Relaxed structures from a DFT study of the reaction O-H* + Si2Cl6 → O-Si(SiCl3)Cl2* + HCl (first ligand exchange; SiCl3 = trichlorosilyl) on α-quartz SiO2(0001) with 9.7 geminal silanols per nm²

They can include metastable forms and reference structures, such as a clean host or a free molecule. Learned potentials proposed many of the starting structures, and made any amorphous part.

A slab (Cl6H28O84Si37), relaxed in r2SCAN+rVV10 with the first 56 atoms held:
155
Lattice="12.8783 0 0 -6.4392 11.153 0 0 0 27.5" pbc="T T F"
O 4.898 0.035 6
H 0.004 0.703 6.009
O 0.299 1.628 6
H 8.283 2.296 6.009
O 8.578 3.221 6
H 3.683 3.89 6.009
O 3.978 4.815 6
H -0.916 5.483 6.009
O -0.621 6.408 6
H 7.363 7.076 6.009
O 7.658 8.001 6
H 2.764 8.669 6.009
O 3.058 9.595 6
H -1.836 10.263 6.009
H 6.634 0.006 6.192
H 2.035 1.599 6.192
H 10.314 3.192 6.192
H 5.714 4.786 6.192
H 1.115 6.379 6.192
H -3.484 7.972 6.192
H 4.794 9.565 6.192
O 7.541 0.274 6.441
O 2.942 1.867 6.441
O -1.658 3.46 6.441
O 6.621 5.053 6.441
O 2.022 6.647 6.441
O -2.578 8.24 6.441
O 5.701 9.833 6.441
Si 4.106 0.968 7.098
Si -0.493 2.562 7.098
Si 7.786 4.155 7.098
Si 3.187 5.748 7.098
Si -1.413 7.341 7.098
Si 6.866 8.935 7.098
Si 2.267 10.528 7.098
O 9.677 0.513 7.697
O 5.077 2.107 7.697
O 0.478 3.7 7.697
O 8.757 5.293 7.697
O 4.157 6.887 7.697
O -0.442 8.48 7.697
O -5.042 10.073 7.697
O -0.869 1.538 8.291
O 7.41 3.131 8.291
O 2.81 4.724 8.291
O -1.789 6.317 8.291
O 6.49 7.911 8.291
O 1.891 9.504 8.291
O -2.709 11.097 8.291
Si 10.744 0.739 8.89
Si 6.144 2.333 8.89
Si 1.545 3.926 8.89
Si -3.054 5.519 8.89
Si 5.225 7.113 8.89
Si 0.625 8.706 8.89
Si -3.974 10.299 8.89
O 6.615 0.912 9.483
O 2.017 2.506 9.484
O 10.295 4.1 9.487
O 5.697 5.692 9.483
O 1.098 7.286 9.485
O -3.504 8.878 9.484
O 4.781 10.473 9.483
O 10.066 1.574 10.095
O 5.466 3.168 10.095
O 0.868 4.76 10.096
O 9.144 6.354 10.094
O 4.548 7.948 10.096
O -0.053 9.541 10.095
O -4.651 11.134 10.096
Si 1.749 1.475 10.699
Si 10.027 3.068 10.701
Si 5.428 4.663 10.699
Si 0.828 6.254 10.698
Si -3.773 7.848 10.699
Si 4.511 9.443 10.698
Si -0.092 11.035 10.699
O 4.897 0.09 11.379
O 0.297 1.682 11.376
O 8.577 3.274 11.381
O 3.978 4.873 11.378
O -0.627 6.458 11.37
O 7.655 8.056 11.379
O 3.058 9.654 11.369
O 7.493 0.123 11.814
O 2.893 1.714 11.816
O -1.706 3.304 11.818
O 6.573 4.901 11.815
O 1.969 6.491 11.819
O -2.628 8.087 11.815
O 5.652 9.68 11.819
Si 4.19 1.035 12.486
Si -0.409 2.623 12.485
Si 7.868 4.22 12.486
Si 3.268 5.814 12.486
Si -1.33 7.403 12.478
Si 6.948 8.999 12.488
Si 2.352 10.594 12.479
O 9.86 0.534 12.987
O 5.259 2.131 12.989
O 0.662 3.718 12.989
O 8.939 5.315 12.989
O 4.333 6.912 12.993
O -0.255 8.496 12.974
O -4.861 10.093 12.994
O 3.738 0.209 13.8
O -0.858 1.795 13.799
O 7.413 3.399 13.802
O 2.82 4.983 13.799
O -1.779 6.579 13.794
O 6.495 8.172 13.801
O 1.902 9.76 13.787
Si 10.766 0.896 14.284
Si 6.167 2.487 14.285
Si 1.57 4.079 14.284
Si -3.027 5.673 14.281
Si 5.245 7.267 14.287
Si 0.652 8.855 14.269
Si -3.949 10.454 14.286
O 6.914 1.238 14.991
O 2.31 2.831 15
O -2.29 4.426 14.998
O 5.983 6.015 14.998
O 1.389 7.608 14.989
O -3.205 9.206 14.998
O 5.056 10.8 15.008
H 6.503 0.374 15.189
H 1.902 1.962 15.188
H 10.181 3.555 15.181
H 5.573 5.148 15.187
H 0.977 6.74 15.178
H -3.613 8.336 15.186
H 4.654 9.925 15.183
H 0.613 0.002 15.293
O 1.567 0.198 15.296
H 8.892 1.599 15.296
O 9.844 1.808 15.281
H 4.285 3.181 15.285
O 5.239 3.377 15.297
H -0.308 4.788 15.293
O 0.647 4.98 15.288
H 7.976 6.379 15.289
O 8.929 6.577 15.288
H 3.374 7.972 15.311
O 4.328 8.168 15.298
H -1.235 9.55 15.268
O -0.281 9.754 15.269
Cl 2.304 10.315 17.232
Cl -1.233 7.219 17.261
Cl -0.789 11.127 18.239
Cl 1.886 6.558 18.26
Si 0.225 7.676 18.612
Si 0.827 9.942 18.589
Cl 1.572 10.371 20.434
Cl -0.499 7.251 20.465

A slab (Cl6H28O84Si37), relaxed in r2SCAN+rVV10 with the first 56 atoms held:
155
Lattice="12.8783 0 0 -6.4392 11.153 0 0 0 27.5" pbc="T T F"
O 4.898 0.035 6
H 0.004 0.703 6.009
O 0.299 1.628 6
H 8.283 2.296 6.009
O 8.578 3.221 6
H 3.683 3.89 6.009
O 3.978 4.815 6
H -0.916 5.483 6.009
O -0.621 6.408 6
H 7.363 7.076 6.009
O 7.658 8.001 6
H 2.764 8.669 6.009
O 3.058 9.595 6
H -1.836 10.263 6.009
H 6.634 0.006 6.192
H 2.035 1.599 6.192
H 10.314 3.192 6.192
H 5.714 4.786 6.192
H 1.115 6.379 6.192
H -3.484 7.972 6.192
H 4.794 9.565 6.192
O 7.541 0.274 6.441
O 2.942 1.867 6.441
O -1.658 3.46 6.441
O 6.621 5.053 6.441
O 2.022 6.647 6.441
O -2.578 8.24 6.441
O 5.701 9.833 6.441
Si 4.106 0.968 7.098
Si -0.493 2.562 7.098
Si 7.786 4.155 7.098
Si 3.187 5.748 7.098
Si -1.413 7.341 7.098
Si 6.866 8.935 7.098
Si 2.267 10.528 7.098
O 9.677 0.513 7.697
O 5.077 2.107 7.697
O 0.478 3.7 7.697
O 8.757 5.293 7.697
O 4.157 6.887 7.697
O -0.442 8.48 7.697
O -5.042 10.073 7.697
O -0.869 1.538 8.291
O 7.41 3.131 8.291
O 2.81 4.724 8.291
O -1.789 6.317 8.291
O 6.49 7.911 8.291
O 1.891 9.504 8.291
O -2.709 11.097 8.291
Si 10.744 0.739 8.89
Si 6.144 2.333 8.89
Si 1.545 3.926 8.89
Si -3.054 5.519 8.89
Si 5.225 7.113 8.89
Si 0.625 8.706 8.89
Si -3.974 10.299 8.89
O 6.615 0.912 9.484
O 2.016 2.505 9.483
O 10.295 4.1 9.487
O 5.695 5.692 9.483
O 1.097 7.285 9.485
O -3.504 8.878 9.484
O 4.781 10.473 9.483
O 10.067 1.574 10.096
O 5.468 3.168 10.096
O 0.868 4.759 10.096
O 9.144 6.354 10.094
O 4.55 7.948 10.096
O -0.053 9.541 10.094
O -4.651 11.133 10.096
Si 1.75 1.475 10.699
Si 10.03 3.068 10.702
Si 5.43 4.663 10.7
Si 0.828 6.253 10.698
Si -3.772 7.848 10.699
Si 4.513 9.443 10.698
Si -0.09 11.035 10.7
O 4.9 0.09 11.382
O 0.3 1.681 11.381
O 8.581 3.276 11.385
O 3.98 4.871 11.383
O -0.627 6.454 11.37
O 7.657 8.056 11.381
O 3.061 9.654 11.373
O 7.496 0.123 11.813
O 2.896 1.716 11.813
O -1.703 3.305 11.818
O 6.578 4.905 11.812
O 1.971 6.49 11.817
O -2.627 8.084 11.814
O 5.656 9.682 11.817
Si 4.193 1.038 12.485
Si -0.407 2.625 12.488
Si 7.872 4.226 12.487
Si 3.269 5.814 12.488
Si -1.327 7.403 12.476
Si 6.951 9 12.488
Si 2.353 10.595 12.482
O 9.862 0.534 12.991
O 5.261 2.137 12.985
O 0.663 3.72 12.993
O 8.943 5.321 12.99
O 4.335 6.913 12.991
O -0.25 8.497 12.964
O -4.856 10.093 12.994
O 3.739 0.217 13.801
O -0.859 1.799 13.802
O 7.414 3.408 13.803
O 2.818 4.988 13.803
O -1.774 6.585 13.798
O 6.495 8.175 13.802
O 1.902 9.761 13.79
Si 10.766 0.898 14.288
Si 6.172 2.489 14.281
Si 1.57 4.081 14.288
Si -3.025 5.681 14.283
Si 5.244 7.271 14.286
Si 0.651 8.854 14.265
Si -3.945 10.457 14.287
O 6.927 1.235 14.971
O 2.314 2.832 15.001
O -2.289 4.432 15.001
O 5.982 6.02 14.999
O 1.387 7.604 14.98
O -3.196 9.211 14.997
O 5.057 10.804 15.014
H 6.506 0.377 15.176
H 1.904 1.965 15.19
H 10.18 3.56 15.181
H 5.571 5.155 15.192
H 0.972 6.743 15.185
H -3.601 8.34 15.186
H -1.248 9.553 15.241
H 4.654 9.929 15.184
H 0.614 0.001 15.293
O 1.568 0.197 15.297
H 8.891 1.598 15.295
O 9.842 1.809 15.284
H 4.289 3.172 15.287
O 5.243 3.367 15.302
H -0.312 4.778 15.286
O 0.642 4.974 15.297
H 7.979 6.389 15.289
O 8.932 6.586 15.288
H 3.369 7.98 15.296
O 4.323 8.173 15.293
O -0.293 9.75 15.256
Cl 2.242 10.238 17.308
Cl 5.624 0.22 18.078
Cl -0.19 8.088 18.157
Si 0.583 9.944 18.462
Si 1.24 10.125 20.687
Cl 8.519 0.801 20.985
Cl 2.601 8.671 21.099
Cl -0.381 9.91 21.895

A slab (Cl6H28O84Si37), relaxed in r2SCAN+rVV10 with the first 56 atoms held:
155
Lattice="12.8783 0 0 -6.4392 11.153 0 0 0 27.5" pbc="T T F"
O 4.898 0.035 6
H 0.004 0.703 6.009
O 0.299 1.628 6
H 8.283 2.296 6.009
O 8.578 3.221 6
H 3.683 3.89 6.009
O 3.978 4.815 6
H -0.916 5.483 6.009
O -0.621 6.408 6
H 7.363 7.076 6.009
O 7.658 8.001 6
H 2.764 8.669 6.009
O 3.058 9.595 6
H -1.836 10.263 6.009
H 6.634 0.006 6.192
H 2.035 1.599 6.192
H 10.314 3.192 6.192
H 5.714 4.786 6.192
H 1.115 6.379 6.192
H -3.484 7.972 6.192
H 4.794 9.565 6.192
O 7.541 0.274 6.441
O 2.942 1.867 6.441
O -1.658 3.46 6.441
O 6.621 5.053 6.441
O 2.022 6.647 6.441
O -2.578 8.24 6.441
O 5.701 9.833 6.441
Si 4.106 0.968 7.098
Si -0.493 2.562 7.098
Si 7.786 4.155 7.098
Si 3.187 5.748 7.098
Si -1.413 7.341 7.098
Si 6.866 8.935 7.098
Si 2.267 10.528 7.098
O 9.677 0.513 7.697
O 5.077 2.107 7.697
O 0.478 3.7 7.697
O 8.757 5.293 7.697
O 4.157 6.887 7.697
O -0.442 8.48 7.697
O -5.042 10.073 7.697
O -0.869 1.538 8.291
O 7.41 3.131 8.291
O 2.81 4.724 8.291
O -1.789 6.317 8.291
O 6.49 7.911 8.291
O 1.891 9.504 8.291
O -2.709 11.097 8.291
Si 10.744 0.739 8.89
Si 6.144 2.333 8.89
Si 1.545 3.926 8.89
Si -3.054 5.519 8.89
Si 5.225 7.113 8.89
Si 0.625 8.706 8.89
Si -3.974 10.299 8.89
O 6.615 0.912 9.485
O 2.016 2.506 9.485
O 10.296 4.1 9.486
O 5.697 5.693 9.486
O 1.101 7.284 9.478
O -3.501 8.88 9.487
O 4.777 10.473 9.484
O 10.067 1.575 10.096
O 5.466 3.168 10.094
O 0.864 4.759 10.094
O 9.146 6.355 10.095
O 4.547 7.949 10.094
O -0.052 9.538 10.097
O -4.653 11.135 10.095
Si 1.749 1.476 10.7
Si 10.028 3.069 10.701
Si 5.427 4.662 10.699
Si 0.825 6.255 10.692
Si -3.772 7.849 10.701
Si 4.509 9.442 10.7
Si -0.092 11.033 10.699
O 4.894 0.082 11.375
O 0.3 1.684 11.383
O 8.576 3.275 11.379
O 3.974 4.87 11.375
O -0.628 6.469 11.362
O 7.655 8.057 11.377
O 3.058 9.651 11.378
O 7.491 0.119 11.817
O 2.896 1.714 11.815
O -1.706 3.307 11.819
O 6.571 4.897 11.818
O 1.964 6.491 11.814
O -2.631 8.085 11.823
O 5.654 9.683 11.816
Si 4.192 1.03 12.482
Si -0.41 2.627 12.49
Si 7.868 4.217 12.487
Si 3.266 5.817 12.478
Si -1.327 7.405 12.479
Si 6.949 9.001 12.486
Si 2.349 10.593 12.486
O 9.857 0.536 12.991
O 5.27 2.119 12.978
O 0.658 3.724 12.996
O 8.94 5.311 12.99
O 4.33 6.923 12.969
O -0.258 8.499 12.986
O -4.857 10.093 12.993
O 3.738 0.212 13.8
O -0.864 1.802 13.804
O 7.418 3.39 13.801
O 2.821 4.994 13.797
O -1.765 6.565 13.789
O 6.494 8.174 13.798
O 1.898 9.767 13.8
Si 10.765 0.894 14.287
Si 6.167 2.483 14.281
Si 1.574 4.085 14.286
Si -3.024 5.675 14.278
Si 5.24 7.266 14.268
Si 0.648 8.86 14.282
Si -3.949 10.457 14.287
O 6.905 1.239 15.004
O 2.316 2.836 14.996
O -2.301 4.427 15.01
O 5.972 5.996 14.95
O 1.388 7.612 14.998
O -3.206 9.214 15.008
O 5.066 10.797 15
H 5.554 5.128 15.13
H 6.497 0.369 15.188
H 1.907 1.967 15.184
H 10.167 3.557 15.187
H 0.98 6.743 15.186
H -3.608 8.338 15.184
H 4.658 9.928 15.185
H 0.609 0.009 15.281
O 1.563 0.204 15.291
H 8.884 1.593 15.284
O 9.837 1.791 15.293
H 4.275 3.181 15.268
O 5.228 3.381 15.273
H -0.301 4.784 15.297
O 0.653 4.981 15.299
H 7.996 6.399 15.299
O 8.945 6.605 15.269
H 3.364 7.957 15.282
O 4.317 8.16 15.279
H -1.234 9.563 15.281
O -0.279 9.758 15.286
Cl 7.469 4.581 17.642
Cl 6.821 7.847 17.688
Cl 4.317 5.645 17.854
Si 6.244 6.024 18.395
Si 6.406 6.022 20.745
Cl 7.688 4.562 21.344
Cl 7.098 7.823 21.389
Cl 4.575 5.679 21.559

A slab (Cl6H28O84Si37), relaxed in r2SCAN+rVV10 with the first 56 atoms held:
155
Lattice="12.8783 0 0 -6.4392 11.153 0 0 0 27.5" pbc="T T F"
O 4.898 0.035 6
H 0.004 0.703 6.009
O 0.299 1.628 6
H 8.283 2.296 6.009
O 8.578 3.222 6
H 3.683 3.89 6.009
O 3.978 4.815 6
H -0.916 5.483 6.009
O -0.621 6.408 6
H 7.363 7.076 6.009
O 7.658 8.001 6
H 2.764 8.669 6.009
O 3.058 9.595 6
H -1.836 10.263 6.009
H 6.634 0.006 6.192
H 2.035 1.599 6.192
H 10.314 3.192 6.192
H 5.714 4.786 6.192
H 1.115 6.379 6.192
H -3.484 7.972 6.192
H 4.794 9.565 6.192
O 7.541 0.274 6.441
O 2.942 1.867 6.441
O -1.658 3.46 6.441
O 6.621 5.054 6.441
O 2.022 6.647 6.441
O -2.578 8.24 6.441
O 5.701 9.833 6.441
Si 4.106 0.968 7.098
Si -0.493 2.562 7.098
Si 7.786 4.155 7.098
Si 3.186 5.748 7.098
Si -1.413 7.342 7.098
Si 6.866 8.935 7.098
Si 2.267 10.528 7.098
O 9.677 0.514 7.697
O 5.077 2.107 7.697
O 0.478 3.7 7.697
O 8.757 5.293 7.697
O 4.157 6.887 7.697
O -0.442 8.48 7.697
O -5.042 10.073 7.697
O -0.869 1.538 8.291
O 7.41 3.131 8.291
O 2.81 4.724 8.291
O -1.789 6.317 8.291
O 6.49 7.911 8.291
O 1.891 9.504 8.291
O -2.709 11.097 8.291
Si 10.744 0.739 8.89
Si 6.144 2.333 8.89
Si 1.545 3.926 8.89
Si -3.054 5.519 8.89
Si 5.224 7.113 8.89
Si 0.625 8.706 8.89
Si -3.974 10.299 8.89
O 6.615 0.913 9.484
O 2.016 2.505 9.484
O 10.295 4.099 9.487
O 5.695 5.693 9.486
O 1.096 7.286 9.486
O -3.501 8.879 9.484
O 4.782 10.472 9.482
O 10.068 1.573 10.097
O 5.465 3.168 10.095
O 0.868 4.759 10.096
O 9.145 6.355 10.094
O 4.547 7.948 10.096
O -0.053 9.541 10.095
O -4.652 11.134 10.096
Si 1.75 1.476 10.7
Si 10.028 3.067 10.701
Si 5.428 4.662 10.701
Si 0.827 6.253 10.699
Si -3.772 7.849 10.698
Si 4.511 9.443 10.697
Si -0.091 11.035 10.7
O 4.898 0.088 11.382
O 0.301 1.686 11.382
O 8.576 3.269 11.379
O 3.979 4.872 11.383
O -0.627 6.454 11.372
O 7.656 8.059 11.377
O 3.059 9.656 11.369
O 7.494 0.124 11.814
O 2.897 1.716 11.815
O -1.706 3.306 11.817
O 6.574 4.898 11.816
O 1.97 6.492 11.819
O -2.627 8.085 11.815
O 5.652 9.681 11.818
Si 4.191 1.034 12.486
Si -0.408 2.629 12.488
Si 7.87 4.215 12.485
Si 3.268 5.816 12.488
Si -1.33 7.4 12.48
Si 6.95 9.002 12.485
Si 2.353 10.595 12.479
O 9.861 0.535 12.989
O 5.263 2.127 12.99
O 0.659 3.726 12.994
O 8.944 5.308 12.985
O 4.334 6.915 12.993
O -0.253 8.491 12.974
O -4.861 10.099 12.991
O 3.737 0.212 13.802
O -0.861 1.803 13.802
O 7.418 3.394 13.803
O 2.819 4.99 13.804
O -1.781 6.578 13.796
O 6.501 8.172 13.798
O 1.901 9.761 13.787
Si 10.768 0.895 14.285
Si 6.169 2.486 14.287
Si 1.57 4.083 14.288
Si -3.033 5.675 14.282
Si 5.25 7.269 14.284
Si 0.649 8.859 14.27
Si -3.95 10.456 14.285
O 6.912 1.239 15.002
O 2.313 2.832 14.997
O -2.293 4.432 15.009
O 5.989 6.015 14.991
O 1.385 7.618 15.002
O -3.203 9.205 14.988
O 5.073 10.801 14.998
H 6.502 0.371 15.192
H 1.903 1.965 15.188
H 10.177 3.563 15.195
H 5.578 5.149 15.183
H 0.972 6.755 15.203
H -3.61 8.338 15.188
H -1.247 9.565 15.237
H 4.663 9.936 15.198
H 0.611 0 15.291
O 1.565 0.195 15.298
H 8.883 1.6 15.275
O 9.838 1.79 15.291
H 4.286 3.185 15.281
O 5.24 3.38 15.293
H -0.305 4.783 15.301
O 0.649 4.978 15.301
H 7.959 6.378 15.269
O 8.913 6.576 15.279
H 3.385 7.977 15.316
O 4.339 8.17 15.298
O -0.292 9.763 15.259
Cl 2.336 10.253 17.225
Cl -1.288 7.263 17.264
Cl 2.507 7.077 18.231
Cl -1.573 10.451 18.231
Si -0.664 8.67 18.601
Si 1.671 8.896 18.592
Cl 2.232 9.547 20.435
Cl -1.19 8.03 20.46

A slab (Cl5H27O84Si37), relaxed in r2SCAN+rVV10 with the first 56 atoms held:
153
Lattice="12.8783 0 0 -6.4392 11.153 0 0 0 27.5" pbc="T T F"
O 4.898 0.035 6
H 0.004 0.703 6.009
O 0.299 1.628 6
H 8.283 2.296 6.009
O 8.578 3.221 6
H 3.683 3.89 6.009
O 3.978 4.815 6
H -0.916 5.483 6.009
O -0.621 6.408 6
H 7.363 7.076 6.009
O 7.658 8.001 6
H 2.764 8.669 6.009
O 3.058 9.595 6
H -1.836 10.263 6.009
H 6.634 0.006 6.192
H 2.035 1.599 6.192
H 10.314 3.192 6.192
H 5.714 4.786 6.192
H 1.115 6.379 6.192
H -3.484 7.972 6.192
H 4.794 9.565 6.192
O 7.541 0.274 6.441
O 2.942 1.867 6.441
O -1.658 3.46 6.441
O 6.621 5.053 6.441
O 2.022 6.647 6.441
O -2.578 8.24 6.441
O 5.701 9.833 6.441
Si 4.106 0.968 7.098
Si -0.493 2.562 7.098
Si 7.786 4.155 7.098
Si 3.187 5.748 7.098
Si -1.413 7.341 7.098
Si 6.866 8.935 7.098
Si 2.267 10.528 7.098
O 9.677 0.513 7.697
O 5.077 2.107 7.697
O 0.478 3.7 7.697
O 8.757 5.293 7.697
O 4.157 6.887 7.697
O -0.442 8.48 7.697
O -5.042 10.073 7.697
O -0.869 1.538 8.291
O 7.41 3.131 8.291
O 2.81 4.724 8.291
O -1.789 6.317 8.291
O 6.49 7.911 8.291
O 1.891 9.504 8.291
O -2.709 11.097 8.291
Si 10.744 0.739 8.89
Si 6.144 2.333 8.89
Si 1.545 3.926 8.89
Si -3.054 5.519 8.89
Si 5.225 7.113 8.89
Si 0.625 8.706 8.89
Si -3.974 10.299 8.89
O 6.618 0.914 9.489
O 2.018 2.51 9.494
O 10.292 4.098 9.486
O 5.703 5.694 9.481
O 1.096 7.287 9.488
O -3.494 8.882 9.483
O 4.785 10.47 9.473
O 10.068 1.569 10.098
O 5.464 3.168 10.093
O 0.862 4.767 10.094
O 9.152 6.359 10.097
O 4.538 7.943 10.091
O -0.054 9.54 10.096
O -4.662 11.133 10.089
Si 1.735 1.47 10.7
Si 10.022 3.065 10.698
Si 5.429 4.663 10.694
Si 0.827 6.26 10.706
Si -3.767 7.855 10.7
Si 4.5 9.441 10.684
Si -0.103 11.034 10.699
O 3.039 9.665 11.336
O 4.879 0.087 11.363
O 0.276 1.682 11.358
O 8.563 3.258 11.365
O 3.977 4.876 11.367
O -0.611 6.488 11.405
O 7.657 8.071 11.369
O 7.468 0.111 11.833
O 2.865 1.691 11.834
O -1.719 3.306 11.822
O 6.571 4.896 11.814
O 1.975 6.495 11.821
O -2.626 8.099 11.822
O 5.626 9.669 11.818
Si 4.165 1.002 12.49
Si -0.42 2.617 12.479
Si 7.864 4.202 12.476
Si 3.273 5.809 12.483
Si -1.343 7.416 12.513
Si 6.939 9.009 12.476
Si 2.343 10.585 12.466
O 9.842 0.526 12.988
O 5.224 2.113 12.989
O 0.66 3.701 12.986
O 8.949 5.278 12.98
O 4.336 6.906 12.995
O -4.905 10.138 12.97
O -0.286 8.515 13.055
O 3.739 0.149 13.794
O -0.867 1.781 13.788
O 7.4 3.371 13.785
O 2.828 4.961 13.785
O -1.805 6.57 13.805
O 6.509 8.163 13.785
O 1.927 9.715 13.765
Si 10.764 0.878 14.276
Si 6.144 2.479 14.269
Si 1.583 4.051 14.273
Si -3.04 5.645 14.289
Si 5.268 7.253 14.277
Si 0.729 8.771 14.282
Si -3.981 10.432 14.278
O 1.476 7.497 14.93
O 6.892 1.215 14.963
O 2.324 2.808 14.991
O -2.268 4.407 14.993
O 6.008 5.986 14.963
O -3.356 9.135 14.978
O 5.063 10.781 14.986
H 1.06 6.628 15.134
H 6.422 0.408 15.212
H 1.925 1.927 15.165
H 10.203 3.542 15.194
H 5.584 5.13 15.171
H 7.915 6.275 15.249
H -3.785 8.278 15.153
H 4.655 9.918 15.197
H 0.618 0.034 15.301
O 1.57 0.234 15.275
H 8.9 1.582 15.301
O 9.851 1.784 15.288
H 4.275 3.171 15.286
O 5.23 3.364 15.295
H -0.29 4.782 15.284
O 0.668 4.959 15.285
O 8.866 6.486 15.295
H 3.417 7.91 15.34
O 4.363 8.137 15.314
O -0.094 9.578 15.452
Si -0.516 9.28 16.994
Cl -1.466 7.494 17.196
Cl 2.719 10.583 17.537
Cl -1.702 10.829 17.568
Cl 2.263 7.389 18.314
Si 1.401 9.234 18.329
Cl 0.967 9.753 20.246

A slab (Cl5H27O84Si37), relaxed in r2SCAN+rVV10 with the first 56 atoms held:
153
Lattice="12.8783 0 0 -6.4392 11.153 0 0 0 27.5" pbc="T T F"
O 4.898 0.035 6
H 0.004 0.703 6.009
O 0.299 1.628 6
H 8.283 2.296 6.009
O 8.578 3.221 6
H 3.683 3.89 6.009
O 3.978 4.815 6
H -0.916 5.483 6.009
O -0.621 6.408 6
H 7.363 7.076 6.009
O 7.658 8.001 6
H 2.764 8.669 6.009
O 3.058 9.595 6
H -1.836 10.263 6.009
H 6.634 0.006 6.192
H 2.035 1.599 6.192
H 10.314 3.192 6.192
H 5.714 4.786 6.192
H 1.115 6.379 6.192
H -3.484 7.972 6.192
H 4.794 9.565 6.192
O 7.541 0.274 6.441
O 2.942 1.867 6.441
O -1.658 3.46 6.441
O 6.621 5.053 6.441
O 2.022 6.647 6.441
O -2.578 8.24 6.441
O 5.701 9.833 6.441
Si 4.106 0.968 7.098
Si -0.493 2.562 7.098
Si 7.786 4.155 7.098
Si 3.187 5.748 7.098
Si -1.413 7.341 7.098
Si 6.866 8.935 7.098
Si 2.267 10.528 7.098
O 9.677 0.513 7.697
O 5.077 2.107 7.697
O 0.478 3.7 7.697
O 8.757 5.293 7.697
O 4.157 6.887 7.697
O -0.442 8.48 7.697
O -5.042 10.073 7.697
O -0.869 1.538 8.291
O 7.41 3.131 8.291
O 2.81 4.724 8.291
O -1.789 6.317 8.291
O 6.49 7.911 8.291
O 1.891 9.504 8.291
O -2.709 11.097 8.291
Si 10.744 0.739 8.89
Si 6.144 2.333 8.89
Si 1.545 3.926 8.89
Si -3.054 5.519 8.89
Si 5.225 7.113 8.89
Si 0.625 8.706 8.89
Si -3.974 10.299 8.89
O 6.619 0.912 9.483
O 2.012 2.508 9.493
O 10.298 4.098 9.481
O 5.708 5.695 9.481
O 1.101 7.288 9.485
O -3.497 8.88 9.484
O 4.772 10.47 9.483
O 10.068 1.573 10.096
O 5.469 3.168 10.094
O 0.863 4.77 10.093
O 9.155 6.356 10.1
O 4.538 7.944 10.093
O -0.053 9.538 10.097
O -4.663 11.131 10.088
Si 1.73 1.468 10.698
Si 10.027 3.068 10.695
Si 5.434 4.663 10.694
Si 0.834 6.263 10.705
Si -3.767 7.852 10.701
Si 4.498 9.438 10.696
Si -0.101 11.035 10.695
O 4.88 0.091 11.355
O 0.27 1.669 11.361
O 8.57 3.272 11.363
O 3.98 4.874 11.358
O -0.601 6.503 11.408
O 7.655 8.057 11.367
O 3.045 9.651 11.372
O 7.473 0.115 11.824
O 2.862 1.693 11.829
O -1.714 3.308 11.819
O 6.572 4.896 11.819
O 1.985 6.496 11.817
O -2.628 8.099 11.823
O 5.637 9.67 11.817
Si 4.167 1.009 12.48
Si -0.42 2.612 12.479
Si 7.869 4.207 12.48
Si 3.28 5.807 12.478
Si -1.34 7.426 12.515
Si 6.947 9.002 12.475
Si 2.336 10.588 12.483
O 9.837 0.532 12.996
O 5.223 2.125 12.973
O 0.669 3.69 12.976
O 8.941 5.288 12.998
O 4.351 6.896 12.992
O -4.876 10.113 12.964
O -0.3 8.538 13.066
O 3.746 0.159 13.786
O -0.873 1.787 13.793
O 7.412 3.357 13.78
O 2.839 4.949 13.774
O -1.796 6.569 13.802
O 6.511 8.169 13.791
O 1.892 9.753 13.798
Si 10.76 0.88 14.284
Si 6.138 2.488 14.256
Si 1.596 4.037 14.26
Si -3.033 5.655 14.298
Si 5.27 7.257 14.279
Si 0.719 8.769 14.297
Si -3.965 10.433 14.274
O 1.509 7.478 14.863
O 6.861 1.213 14.962
O 2.344 2.794 14.971
O -2.27 4.411 14.999
O 6.015 6.002 14.982
O -3.31 9.159 14.998
O 5.061 10.781 14.989
H 1.088 6.62 15.099
H 1.939 1.919 15.159
H 4.269 3.21 15.241
H 10.198 3.547 15.201
H 5.595 5.14 15.173
H -3.736 8.302 15.183
H 4.657 9.912 15.184
H 0.607 0.021 15.267
O 1.559 0.224 15.255
H 6.355 0.447 15.262
H 8.896 1.583 15.306
O 9.847 1.778 15.304
O 5.226 3.395 15.263
H -0.274 4.77 15.277
O 0.685 4.938 15.277
H 7.939 6.311 15.274
O 8.892 6.515 15.309
H 3.399 7.92 15.295
O 4.348 8.143 15.298
O -0.118 9.487 15.521
Si -0.386 9.029 17.061
Cl 4.23 0.963 17.194
Cl -1 7.087 17.162
Cl 1.385 9.22 18.064
Si -2.003 10.328 18.157
Cl -3.797 9.387 18.278
Cl -1.348 10.691 20.049
